Computed values

Mg4Au3As (R-3m)
functional: r2SCAN meta-GGA
remark: doubtful: it includes the strain energy of another functional's geometry
E_f: -0.5 eV/atom

CuZrP2 (P4/nmm), (100) surface, 8.9 Å film
functional: r2SCAN meta-GGA
remark: doubtful
DOS within ~0.2 eV of EF: 0.354 states/eV per atom

CrRh3 (Pm-3m), Cu substituting for Cr, 1 in 8
functional: DFT (PBEsol)
DOS within ~0.4 eV of EF: 1.019 states/eV per atom
electron spin polarization in an energy window around EF: 23.94 %
net magnetic moment of the simulation cell (spin only): 6.966 μ_B
highest spin moment of any atom: 1.845 μ_B

Ti3Hf2C2N3 (Imm2), neutral C vacancy (next to 2 Hf and 4 Ti), 50-atom cell
functional: r2SCAN meta-GGA
DOS within ~0.4 eV of EF: 0.337 states/eV per atom

Ti8Al3Ga3 (C2/m)
functional: DFT-LDA
DOS within ~0.4 eV of EF: 0.616 states/eV per atom

Ti5WGe2Si2 (Cmmm, #65)
functional: HISS
DOS within ~0.2 eV of EF: 0.456 states/eV per atom

MgPb2Se3 (P-3m1, #164), Br substitutional on Se (Br_{Se}) (site 3 of 4), 1 out of 18
functional: r2SCAN meta-GGA
ΔE_sub: 0.1 eV

TaWS2Se2 (P3m1)
functional: r2SCAN+D3(BJ)
unit-cell edge length a: 3.310 Å
cell length c: 12.64 Å

Ag2CO3 (P-6, #174), Al substitutional on C (Al_{C}) (site 1 of 3), 1 out of 6
functional: r2SCAN+D3(BJ)-ATM
remark: doubtful: it includes the strain energy of another functional's geometry
ΔE_sub: -1.5 eV

Nb3S4 (P-3m1, #164), 2D sheet, 2L
functional: vdW-DF
WF: 5.8 eV

Ti3Ir2Ge3 (P-62m), Al substituting for Ge, 1 in 9
functional: HSE06 hybrid DFT
ΔE_sub: 0.0 eV

KB3S5 (P1), Te substituting for S (site 2 of 5), 1 in 20
functional: r2SCAN meta-GGA
unit-cell edge length a: 5.486 Å
b-axis lattice constant: 6.079 Å
cell length c: 6.296 Å
average of the 2 shortest interatomic distances from the doping site: 2.170 Å
relative change in volume per atom: 3.017 %

TiRh2Al8 (Immm, #71), neutral Rh monovacancy (V_{Rh}), pure-element reservoirs, 33-atom supercell
functional: r2SCAN meta-GGA
defect formation energy: 3.8 eV

BaHfAs2 (P63/mmc), (11-20) surface, 4.0 Å film
functional: DFT (PBEsol)
surface formation energy: 0.7 J/m^2

HfIrCu4 (F-43m, #216)
functional: DFT (PBEsol)
DOS within ~0.4 eV of EF: 0.607 states/eV per atom

ZrSnS2Se2 (Cm, #8)
functional: rev-vdW-DF2
E_f: -0.9 eV/atom